DFT results

La₃CoO₇ (lanthanum cobalt oxide) (Cmcm)
functional: r²SCAN+U
mean Bader charge (La): 2.15 e
mean Bader charge (Co): 1.74 e
mean Bader charge (O): -1.17 e

KHC₃O₂ (P2₁/c)
functional: DFT-r2SCAN
mean Bader charge (K): 0.88 e
mean Bader charge (H): 0.04 e
mean Bader charge (C): 0.53 e
mean Bader charge (O): -1.25 e

Mn2BrCl4 (Fdd2)
functional: r²SCAN+U+rVV10
mean Bader charge (Mn): 1.49 e
mean Bader charge (Br): -0.48 e
mean Bader charge (Cl): -0.63 e

intermetallic Zn₅Al (P4/mmm)
functional: DFT-r2SCAN
mean Bader charge (Zn): -0.09 e
mean Bader charge (Al): 0.43 e

intermetallic Zr₂Fe₃Co (R3̄m)
functional: DFT-r2SCAN
mean Bader charge (Zr): 1.34 e
mean Bader charge (Fe): -0.59 e
mean Bader charge (Co): -0.89 e

MgRhB (P6222)
functional: DFT-r2SCAN
mean Bader charge (Mg): 1.60 e
mean Bader charge (Rh): -1.19 e
mean Bader charge (B): -0.42 e

CCl₄ (P2₁/c)
functional: r²SCAN+rVV10
mean Bader charge (C): 0.52 e
mean Bader charge (Cl): -0.13 e

intermetallic WNi₂Ir₂ (C2/m)
functional: DFT-r2SCAN
mean Bader charge (W): 1.12 e
mean Bader charge (Ni): 0.03 e
mean Bader charge (Ir): -0.59 e